First-principles data

Sr2NiCu intermetallic (No. 160); HSE06; electronic density of states near the Fermi level (within about 0.2 eV) 0.616 states/eV per atom; Fermi velocity averaged over the Fermi surface 5.373 10⁵ m/s
FeCo2Pt intermetallic (No. 119); HSE06; electronic density of states near the Fermi level (within about 0.2 eV) 0.495 states/eV per atom; spin polarisation of the electronic states near the Fermi level -61.89 %; maximum local spin moment 3.376 μB